Computed values

Compound	Symmetry	System	Functional	Remark	Result
MgZnRhO4	Imma	Fe substituting for Rh, 1 in 4	DFT-r2SCAN	-	N(E) within ~0.4 eV of EF 0.260 states/eV per atom; spin polarisation of the electronic states near the Fermi level -62.52 %; net μ_spin per cell 6.999 Bohr magnetons; maximum spin magnetic moment on a single atom 3.349 Bohr magnetons
Al6Ru5	C2/m	neutral interstitial Ru, 33-atom supercell	HISS	-	N(E) within ~0.4 eV of EF 0.402 states/eV per atom
Au2CuSc3	P-3m1	-	DFT-r2SCAN	-	N(E) within ~0.4 eV of EF 0.691 states/eV per atom
Hg3Th	P63/mmc	Au substitutional on Hg, substituted fraction x = 1/18	v2-sregTM	-	N(E) within ~0.4 eV of EF 0.620 states/eV per atom
CaLa2SbN	P4/mmm	neutral La-on-Ca antisite, 40-atom cell	DFT-r2SCAN	-	N(E) within ~0.4 eV of EF 0.616 states/eV per atom
Hf2Nb2S10Zr	P3m1	neutral Li interstitial defect, 45-atom supercell	DFT (LDA)	-	N(E) within ~0.4 eV of EF 0.380 states/eV per atom
Al3CaFe2	Cmcm	neutral Ca-site vacancy, 24-atom supercell	SOGGA	-	N(E) within ~0.4 eV of EF 0.631 states/eV per atom; spin polarisation of the electronic states near the Fermi level -15.94 %; net μ_spin per cell 8.569 Bohr magnetons; maximum spin magnetic moment on a single atom 1.238 Bohr magnetons
CaGaSiSr	Amm2	W substitutional on Ca, substituted fraction x = 1/7	DFT-PBEsol	doubtful: it relaxed to a cell whose proportions differ from the given one's by over 8%	N(E) within ~0.4 eV of EF 0.555 states/eV per atom
LaIrCoP2	I-4m2	neutral C interstitial, 25-atom cell	TASK	-	N(E) within ~0.4 eV of EF 0.562 states/eV per atom
Cu2NiAsS4	I-42m	-	DFT-PBEsol	-	N(E) within ~0.4 eV of EF 0.546 states/eV per atom
Al4Ca2PdPt3	P-4m2	Au substitutional on Pt (4-fold site), substituted fraction x = 1/12	r2SCAN+SOC	-	N(E) within ~0.4 eV of EF 0.455 states/eV per atom
Ba2Mg2Ga	C2/c	-	DFT-PBEsol	doubtful: it relaxed to a cell whose proportions differ from the given one's by over 8%	N(E) within ~0.4 eV of EF 0.714 states/eV per atom